- Al<sub>3</sub>CuFe<sub>2</sub> (space group P4/mmm), uniaxial [110] strain of +0.75%: DFT (LDA) electronic DOS in a window of about ±0.2 eV centered on the Fermi energy 0.823 states/eV per atom, spin polarisation near the Fermi level -17.78 %, maximum site-projected spin moment 0.135 μ_B
- ZnPdLa<sub>2</sub>As<sub>2</sub>O<sub>2</sub> (space group P-4m2), +2.4% biaxial strain parallel to (110): DFT (LDA) electronic DOS in a window of about ±0.2 eV centered on the Fermi energy 0.476 states/eV per atom
- LaAuAl3 (space group I4mm): DFT (LDA) electronic DOS in a window of about ±0.2 eV centered on the Fermi energy 0.261 states/eV per atom
- Al<sub>2</sub>Co<sub>3</sub>Ge<sub>2</sub> (space group Immm), +0.5% biaxial strain parallel to (100): DFT-r2SCAN electronic DOS in a window of about ±0.2 eV centered on the Fermi energy 0.408 states/eV per atom, strain energy per atom 0.524 meV/atom, average in-plane stress (σ<sub>xx</sub> + σ<sub>yy</sub>)/2 (tensile > 0) 1.446 GPa
- AuY<sub>3</sub>Mg<sub>3</sub>Si<sub>2</sub> (space group P-62m): DFT-HSE06 electronic DOS in a window of about ±0.2 eV centered on the Fermi energy 0.196 states/eV per atom
- TaZr<sub>3</sub>N (space group Pm-3m), cell parameters taken from Ti<sub>3</sub>TaN: DFT-r2SCAN electronic DOS in a window of about ±0.2 eV centered on the Fermi energy 0.461 states/eV per atom, Drude plasma energy ħω_p averaged over directions 5.853 eV, ⟨ρλ⟩ (orientational average) 9.394 10⁻¹⁶ Ω m²
- Ag2Ni2AsP (space group P4mm): DFT-HSE06 electronic DOS in a window of about ±0.2 eV centered on the Fermi energy 0.527 states/eV per atom
- MgBa<sub>3</sub>N (space group Pm-3m): DFT-r2SCAN electronic DOS in a window of about ±0.2 eV centered on the Fermi energy 0.995 states/eV per atom, Drude plasma energy ħω_p averaged over directions 2.988 eV, ⟨ρλ⟩ (orientational average) 23.31 10⁻¹⁶ Ω m²
- Co<sub>2</sub>YB<sub>2</sub> (space group Fddd): HSE12s electronic DOS in a window of about ±0.2 eV centered on the Fermi energy 0.305 states/eV per atom
- Hf2Mo (space group I4/mmm): r2SCAN+SOC electronic DOS in a window of about ±0.2 eV centered on the Fermi energy 1.294 states/eV per atom, ⟨v<sub>F</sub>⟩ 3.440 10⁵ m/s
- Al<sub>2</sub>CuCo<sub>3</sub> (space group P4mm), -1.5% biaxial strain parallel to (001): DFT-PBEsol electronic DOS in a window of about ±0.2 eV centered on the Fermi energy 0.700 states/eV per atom, spin polarisation near the Fermi level -31.94 %, maximum site-projected spin moment 1.374 μ_B, strain energy per atom 2.505 meV/atom, average in-plane stress (σ<sub>xx</sub> + σ<sub>yy</sub>)/2 (tensile > 0) -2.332 GPa
- MgAuP (space group P4/nmm): DFT-PBEsol electronic DOS in a window of about ±0.2 eV centered on the Fermi energy 0.114 states/eV per atom
- Fr2WOCl5 (space group I4mm), +3% biaxial strain in the (001) plane, other dimensions held: optB86b-vdW (remark: doubtful: the average over energy may be far from the value at the Fermi level itself, and can even change the other way) electronic DOS in a window of about ±0.2 eV centered on the Fermi energy 0.546 states/eV per atom
- PdTa (space group P4/nmm), uniaxial [100] strain of -0.8%: MS-B86bl electronic DOS in a window of about ±0.2 eV centered on the Fermi energy 0.508 states/eV per atom, ⟨v<sub>F</sub>⟩ 4.744 10⁵ m/s, strain energy per atom 0.415 meV/atom, uniaxial tensile stress (negative in compression) -0.899 GPa
- Pd<sub>5</sub>ZnAs (space group P4/mmm), cell parameters taken from MgPd<sub>5</sub>As: SCAN electronic DOS in a window of about ±0.2 eV centered on the Fermi energy 0.409 states/eV per atom
- rutile-type IrO<sub>2</sub>: rev-vdW-DF2 electronic DOS in a window of about ±0.2 eV centered on the Fermi energy 0.490 states/eV per atom
- C15 Co<sub>2</sub>Nb (space group Fd-3m): DFT-HSE06 electronic DOS in a window of about ±0.2 eV centered on the Fermi energy 0.908 states/eV per atom
- La<sub>4</sub>As (space group Pm-3m): DFT-r2SCAN electronic DOS in a window of about ±0.2 eV centered on the Fermi energy 1.857 states/eV per atom
- ZnSrBa (space group F-43m): DFT-HSE06 electronic DOS in a window of about ±0.2 eV centered on the Fermi energy 1.303 states/eV per atom, ⟨v<sub>F</sub>⟩ 3.025 10⁵ m/s
- AlPdO<sub>2</sub> (space group R-3m): DFT-r2SCAN electronic DOS in a window of about ±0.2 eV centered on the Fermi energy 0.110 states/eV per atom
- TiCu2Al (space group Fm-3m): SCAN electronic DOS in a window of about ±0.2 eV centered on the Fermi energy 0.396 states/eV per atom, ⟨v<sub>F</sub>⟩ 5.388 10⁵ m/s
- Fe<sub>3</sub>V (space group I4/mmm): DFT-r2SCAN (remark: doubtful) electronic DOS in a window of about ±0.2 eV centered on the Fermi energy 0.444 states/eV per atom, ⟨v<sub>F</sub>⟩ 4.425 10⁵ m/s, spin polarisation near the Fermi level -39.33 %, maximum site-projected spin moment 2.708 μ_B
- Co<sub>3</sub>NiRu<sub>2</sub>Ta<sub>2</sub> (space group C2/m): DFT-HSE06 electronic DOS in a window of about ±0.2 eV centered on the Fermi energy 0.364 states/eV per atom, arithmetic mean of the Voigt and Reuss shear moduli 148.1 GPa, Young's modulus E in the Hill approximation 377.1 GPa, Voigt-Reuss-Hill Poisson ratio ν<sub>VRH</sub> 0.273, longitudinal wave velocity of the polycrystalline aggregate 6.020 km s⁻¹, S-wave velocity of the polycrystalline material 3.362 km s⁻¹
- VSn2S3Se3 (space group R3), +2.4% biaxial strain in the (0001) plane, other dimensions held: rVV10 electronic DOS in a window of about ±0.2 eV centered on the Fermi energy 0.314 states/eV per atom, strain energy per atom 10.81 meV/atom, average in-plane stress (σ<sub>xx</sub> + σ<sub>yy</sub>)/2 (tensile > 0) 2.854 GPa
- InCu<sub>5</sub> (space group C2/m): DFT-HSE06 electronic DOS in a window of about ±0.2 eV centered on the Fermi energy 0.240 states/eV per atom
- ZnIrBa<sub>2</sub>O<sub>6</sub> (space group Fm-3m): DFT (LDA) (remark: not the ground state) electronic DOS in a window of about ±0.2 eV centered on the Fermi energy 0.670 states/eV per atom, spin polarisation near the Fermi level 17.26 %, maximum site-projected spin moment 0.898 μ_B
- PtCoSe<sub>4</sub> (space group P2/m), uniaxial [010] strain of +1.5%: rVV10 electronic DOS in a window of about ±0.2 eV centered on the Fermi energy 0.375 states/eV per atom, strain energy per atom 1.670 meV/atom, uniaxial tensile stress (negative in compression) 1.777 GPa
- NiHg (space group Pm-3m), -2.25% biaxial strain parallel to (001): DFT (LDA) electronic DOS in a window of about ±0.2 eV centered on the Fermi energy 0.612 states/eV per atom, ⟨v<sub>F</sub>⟩ 5.321 10⁵ m/s
- PbPd<sub>2</sub>Mn (space group Fm-3m), +2.4% biaxial strain parallel to (001): DFT-r2SCAN electronic DOS in a window of about ±0.2 eV centered on the Fermi energy 0.457 states/eV per atom, ⟨v<sub>F</sub>⟩ 7.010 10⁵ m/s, spin polarisation near the Fermi level -0.54 %, maximum site-projected spin moment 4.387 μ_B, average in-plane stress (σ<sub>xx</sub> + σ<sub>yy</sub>)/2 (tensile > 0) 1.149 GPa
- Au<sub>3</sub>Pt<sub>2</sub>Y (space group Imm2): MS1 electronic DOS in a window of about ±0.2 eV centered on the Fermi energy 0.289 states/eV per atom
- Gd<sub>3</sub>C (space group Immm): DFT-HSE06 electronic DOS in a window of about ±0.2 eV centered on the Fermi energy 0.607 states/eV per atom, spin polarisation near the Fermi level 14.82 %, maximum site-projected spin moment 7.285 μ_B
- PdPtAuCu2 (space group Cm): DFT (LDA) electronic DOS in a window of about ±0.2 eV centered on the Fermi energy 0.459 states/eV per atom